Simulation summary

first intermediate of Si-N bond cleavage by OH⁻ in the silicon nitride cluster model Si(OH)3-NHSiH3 in aqueous solution, 1 further explicit water, etchant at 1 mol/L, associative path; at this point: adduct / ωB97M-V/SMD//B3LYP-D4 / Si-N Wiberg bond order (bond to the leaving group): 0.70 / intrinsic atomic orbital charge on the central Si: 1.83 e / intrinsic atomic orbital charge on the leaving N: -1.20 e
the first transition state in the aqueous cleavage of the Si-N bond of SiF3-NHSi(OH)3 (a cluster model of silicon nitride) by acid hydrolysis with H3O⁺, 3 further explicit waters, etchant at 1 mol/L, associative path; at this point: Si-O forms / ωB97M-V/SMD//B3LYP-D4 / Si-N Wiberg bond order (bond to the leaving group): 0.80 / intrinsic atomic orbital charge on the central Si: 2.02 e / intrinsic atomic orbital charge on the leaving N: -1.22 e / Si-O Wiberg bond order (forming bond): 0.24
third intermediate in the aqueous cleavage of the Si-N bond of Si(NH2)F2-NHSiH3 (a cluster model of silicon nitride) by two HF, 3 further explicit waters, etchant at 1 mol/L, its parts already together, associative path; at this point: adduct / ωB97M-V/SMD//B3LYP-D4 / Si-N Wiberg bond order (bond to the leaving group): 0.48 / intrinsic atomic orbital charge on the central Si: 1.95 e / intrinsic atomic orbital charge on the leaving N: -0.94 e
transition state 1 of Si-N bond cleavage in Si(NH2)(OH)2-N(SiH3)2, modelling silicon nitride, by HF with H3PO4 in water, 3 further explicit waters, etchant at 1 mol/L, its parts already together, associative path; at this point: Si-F forms and H transfer / ωB97M-V/SMD//B3LYP-D4 / Si-N Wiberg bond order (bond to the leaving group): 0.77 / intrinsic atomic orbital charge on the central Si: 1.85 e / intrinsic atomic orbital charge on the leaving N: -1.34 e / Si-F Wiberg bond order (forming bond): 0.13
third intermediate in the aqueous cleavage of the Si-N bond of Si(NHSiH3)2(OH)-NHSiH3 (a cluster model of silicon nitride) by HF with HCl, 3 further explicit waters, etchant at 1 mol/L, its parts already together, associative path; at this point: adduct / ωB97M-V/SMD//B3LYP-D4 / Si-N Wiberg bond order (bond to the leaving group): 0.54 / intrinsic atomic orbital charge on the central Si: 1.81 e / intrinsic atomic orbital charge on the leaving N: -0.97 e / Si-F Wiberg bond order (new bond): 0.48
second transition state for cleavage of the Si-N bond in the silicon nitride cluster model SiF3-NHSiF3 by aqueous OH⁻, 3 further explicit waters, etchant at 1 mol/L, associative path; at this point: Si-O forms / ωB97M-V/SMD//B3LYP-D4 / Si-N Wiberg bond order (bond to the leaving group): 0.64 / intrinsic atomic orbital charge on the central Si: 1.96 e / intrinsic atomic orbital charge on the leaving N: -1.22 e / Si-O Wiberg bond order (forming bond): 0.09
the second transition state in the aqueous cleavage of the Si-N bond of Si(NHSiH3)(NH2)2-NHSiH3 (a cluster model of silicon nitride) by HF with HCl, 3 further explicit waters, etchant at 1 mol/L, its parts already together, associative path; at this point: Si-O forms / ωB97M-V/SMD//B3LYP-D4 / Si-N Wiberg bond order (bond to the leaving group): 0.73 / intrinsic atomic orbital charge on the central Si: 1.76 e / intrinsic atomic orbital charge on the leaving N: -1.17 e / Si-O Wiberg bond order (forming bond): 0.15
TS2 of H2O attack on the Si–N bond in aqueous solution, Si(OH)3–NHSiH3 Si3N4 model cluster, 2 further explicit waters, in pure water, associative path; at this point: Si-N breaks / ωB97M-V/SMD//B3LYP-D4 / Si-N Wiberg bond order (bond to the leaving group): 0.21 / intrinsic atomic orbital charge on the central Si: 1.89 e / intrinsic atomic orbital charge on the leaving N: -0.97 e
transition state 3 of the SiF3-NHSi(CH3)3 + HF2⁻ reaction in water (Si–N scission pathway, cluster model of SiCN), 3 further explicit waters, etchant at 1 mol/L, associative path; at this point: Si-O forms / ωB97M-V/SMD//B3LYP-D4 / Si-N Wiberg bond order (bond to the leaving group): 0.51 / intrinsic atomic orbital charge on the central Si: 2.04 e / intrinsic atomic orbital charge on the leaving N: -0.95 e / Si-O Wiberg bond order (forming bond): 0.04
Si(CH3)2(NH2)-NHSiH3 + HF2⁻ + NH4⁺ (aq), TS3 of Si-N cleavage, SiCN cluster model, 3 further explicit waters, etchant at 1 mol/L, its parts already together, associative path; at this point: Si-N breaks / ωB97M-V/SMD//B3LYP-D4 / Si-N Wiberg bond order (bond to the leaving group): 0.16 / intrinsic atomic orbital charge on the central Si: 1.69 e / intrinsic atomic orbital charge on the leaving N: -1.00 e
fifth transition state in the aqueous cleavage of the Si-N bond of Si(NH2)3-N(CH3)SiH3 (a cluster model of SiCN) by HF with H3O⁺, 3 further explicit waters, etchant at 1 mol/L, its parts already together, associative path; at this point: H transfer / ωB97M-V/SMD//B3LYP-D4 / Si-N Wiberg bond order (bond to the leaving group): 0.54 / intrinsic atomic orbital charge on the leaving N: -0.86 e
first intermediate in the aqueous cleavage of the Si-N bond of Si(NH2)F2-N(SiH3)2 (a cluster model of silicon nitride) by F⁻ with NH4⁺, 3 further explicit waters, etchant at 1 mol/L, its parts already together, associative path; at this point: adduct / ωB97M-V/SMD//B3LYP-D4 / Si-N Wiberg bond order (bond to the leaving group): 0.71 / intrinsic atomic orbital charge on the central Si: 1.90 e / intrinsic atomic orbital charge on the leaving N: -1.33 e
first intermediate in the aqueous cleavage of the Si-N bond of Si(CH3)2(NH2)-NHSiH3 (a cluster model of SiCN) by two HF, 3 further explicit waters, etchant at 1 mol/L, its parts already together, associative path; at this point: adduct / ωB97M-V/SMD//B3LYP-D4 / Si-N Wiberg bond order (bond to the leaving group): 0.74 / intrinsic atomic orbital charge on the central Si: 1.62 e / intrinsic atomic orbital charge on the leaving N: -1.14 e / Si-F Wiberg bond order (new bond): 0.42
the second intermediate in the aqueous cleavage of the Si-N bond of Si(NH2)2(OH)-NHSiH3 (a cluster model of silicon nitride) by H3PO4, no further explicit waters, etchant at 1 mol/L, associative path; at this point: adduct / ωB97M-V/SMD//B3LYP-D4 / Si-N Wiberg bond order (bond to the leaving group): 0.76 / intrinsic atomic orbital charge on the central Si: 1.76 e / intrinsic atomic orbital charge on the leaving N: -1.19 e
second transition state for cleavage of the Si-N bond in the silicon nitride cluster model Si(OH)3-NHSiH3 by aqueous OH⁻, 6 further explicit waters, etchant at 1 mol/L, associative path; at this point: 2 H transfers / ωB97M-V/SMD//B3LYP-D4 / Si-N Wiberg bond order (bond to the leaving group): 0.50 / intrinsic atomic orbital charge on the central Si: 1.82 e / intrinsic atomic orbital charge on the leaving N: -1.05 e
third intermediate of the aqueous H3PO4 etch of Si₃N₄ in which water cleaves the Si-N bond of the cluster Si(OH)3-NHSi(NH2)3, 3 further explicit waters, etchant at 1 mol/L, associative path; at this point: adduct / ωB97M-V/SMD//B3LYP-D4 / Si-N Wiberg bond order (bond to the leaving group): 0.36 / intrinsic atomic orbital charge on the central Si: 1.86 e / intrinsic atomic orbital charge on the leaving N: -0.95 e